{"compound": "(110)-oriented MnFe3Al4 surface", "space_group": "I4/mmm", "method": "PET-MAD, on structures that it relaxed and DFT didn't", "remark": "on the MnFeAl2 side of (110), C next to Al and Mn, H to Fe and Mn", "MLIP energy of adjacent coadsorbed CH4 fragments (MLIP-relaxed structures) [eV]": -0.30}